First-principles data

Task: estimate the PET-OMat-S (machine-learned potential) result for CoCu2Al3 (P3m1) (remark: without LO-TO splitting).
Answer: top zone-centre optical mode 364 1/cm

Task: estimate the PBEsol result for the (100) surface of CoGe2 (C2/m) (7.2 Å film).
Answer: electron work function 4.7 eV

Q: What does HSE12s give for the point defect W(Nb)× in NbWRuCo5 (Pmm2) (32-atom cell)?
A: The near-Fermi-level density of states (DOS, window half-width ≈ 0.4 eV) is 0.334 states/eV per atom.

Task: estimate the PBEsol result for BeZn3Te4 (P-43m).
Answer: volume per atom 26 Å³ per atom

Task: estimate the PET-MAD-S 1.6 (machine-learned potential) result for the point defect In(Mg) in BaMgPdZn (R3m) (1 in 8).
Answer: substitutional energy -0.3 eV

Q: What does MS-PBEl give for the ordered In0.75Al0.25P(11-20) surface (R-3m) (7.6 Å film)?
A: The near-Fermi-level density of states (DOS, window half-width ≈ 0.2 eV) is 0.383 states/eV per atom.

Q: What does HSE06 give for the point defect Zr(Ta) in Mg2TaN3 (C2/m) (1 in 6)?
A: The calculated largest gap near EF is 2.245 eV and the calculated energy of the lowest unoccupied state relative to the highest occupied state is 0.000 eV.

Task: estimate the LDA result for In substituting for Sn (site 1 of 7) in Sn7Ge6Si3 (Pm) (1 in 14) (remark: doubtful: it includes the strain energy of another functional's geometry).
Answer: substitutional energy 0.3 eV

Task: estimate the r2SCAN result for the Ca5PdAg4(110) surface (P4/mmm) (10.2 Å film).
Answer: specific surface energy 0.7 J/m2

Q: What does PBEsol give for YSO (Cmce)?
A: The volume per atom is 16 Å³ per atom.

Q: What does TM give for Pt2Sn3 (P6_3/mmc)?
A: The near-Fermi-level density of states (DOS, window half-width ≈ 0.4 eV) is 0.318 states/eV per atom.

Q: What does r2SCAN give for the point defect B(C) (next to 2 Al) in Y5Al3C4 (P4/mbm) (12.5% B)?
A: The cell parameter a is 10.92 angstrom, the unit-cell parameter c is 3.565 angstrom, the average distance from the impurity site to the 2 nearest atoms is 2.099 angstrom and the lattice volume change on a per-atom basis is 1.727 %.

Task: estimate the vdW-DF-C09 result for the point defect Vac(O)× (site 2 of 2) in HCrO2 (Cc) (32-atom cell, from the pure elements) (remark: doubtful: it includes the strain energy of another functional's geometry).
Answer: formation energy 5.6 eV

Q: What does SCAN+rVV10 give for La6RhZn2 (P-62m)?
A: The near-Fermi-level density of states (DOS, window half-width ≈ 0.4 eV) is 1.194 states/eV per atom.

Q: What does PBEsol give for melilite-type Sr2CdGe2OS6?
A: The average ε∞ is 5.046, the isotropically averaged refractive index n(λ → ∞) is 2.246 and the ne − no is 0.121.

Q: What does PBEsol give for BaMgCu (P-62m)?
A: The near-Fermi-level density of states (DOS, window half-width ≈ 0.4 eV) is 0.681 states/eV per atom.

Q: What does vdW-DF-cx give for the point defect Au(V) in NbVO5 (Pnma) (1 in 4)?
A: The calculated largest gap near EF is 0.204 eV and the calculated energy of the lowest unoccupied state relative to the highest occupied state is 0.000 eV.

Q: What does r2SCAN+rVV10 give for the point defect Ni(Cr) in Ta3Nb2CrC6 (P3m1) (1 in 4)?
A: The near-Fermi-level density of states (DOS, window half-width ≈ 0.4 eV) is 0.310 states/eV per atom, the degree of spin polarisation around EF is -3.42 % and the largest local spin magnetic moment μ_spin is 2.209 Bohr magnetons.

Q: What does PBEsol give for the point defect B(i)× in Y2SiSe (P4/mmm) (32-atom cell)?
A: The greatest distance moved by any host atom is 0.296 angstrom.

Q: What does PBEsol give for the Y5SiSe5(100) surface (C2/m) (6.1 Å film)?
A: The specific surface energy is 1.3 J/m2.

Q: What does r2SCAN+rVV10 give for the point defect Mn(Ni) in Mg2Ni3As (R-3m) (1 in 12)?
A: The near-Fermi-level density of states (DOS, window half-width ≈ 0.4 eV) is 0.463 states/eV per atom, the degree of spin polarisation around EF is 0.82 %, the total spin magnetic moment of the cell is 3.059 Bohr magnetons and the largest local spin magnetic moment μ_spin is 3.334 Bohr magnetons.

Q: What does EV93 give for SnSi3C2Ge2 (Fmm2)?
A: The near-Fermi-level density of states (DOS, window half-width ≈ 0.4 eV) is 0.249 states/eV per atom.

Q: What does PET-MAD-S 1.6+D3(BJ) (machine-learned potential) give for YInSe3 (Cm)?
A: The volume per atom is 29 Å³ per atom.

Q: What does HSE06 give for the point defect In(Pd) in Cu3Au-type PdCu3 (1 in 8) (remark: doubtful)?
A: The near-Fermi-level density of states (DOS, window half-width ≈ 0.4 eV) is 0.184 states/eV per atom.

Task: estimate the PBEsol result for the Ruddlesden-Popper dibarium stannate(100) surface (I4/mmm) (4.2 Å film).
Answer: ionisation energy 4.2 eV

Task: estimate the PBEsol result for the point defect Vac(In)× in HfMnInS3 (Cmcm) (36-atom cell, from the pure elements) (remark: not the ground state).
Answer: formation energy 0.2 eV

Q: What does r2SCAN give for the (11-20) surface of KSmS2 (R-3m) (4.1 Å film)?
A: The largest local spin magnetic moment μ_spin is 5.004 Bohr magnetons.

Task: estimate the HSE06 result for the point defect Ba(Rb) (site 2 of 2) in ordered Rb0.8K0.2H (R-3m) (1 in 12) (remark: doubtful: it includes the strain energy of another functional's geometry).
Answer: substitutional energy 0.3 eV

Q: What does HISS+SOC give for the AgCdAlTe3(010) surface (Cm) (8.9 Å film) (remark: doubtful: it includes the strain energy of another functional's geometry)?
A: The specific surface energy is 0.3 J/m2.

Q: What does OFR2 give for the point defect Vac(In)× in Mg3Pd4In2 (P-3m1) (36-atom cell, from the pure elements) (remark: doubtful: it includes the strain energy of another functional's geometry)?
A: The formation energy is 2.3 eV.

Q: What does rMS-RPBEl give for the point defect Vac(Te)× in La4As2TeS (Imma) (32-atom cell)?
A: The near-Fermi-level density of states (DOS, window half-width ≈ 0.4 eV) is 0.480 states/eV per atom.

Task: estimate the PBEsol result for CdAl4Sb3AsSe (Pm).
Answer: formation energy per atom -0.3 eV atom⁻¹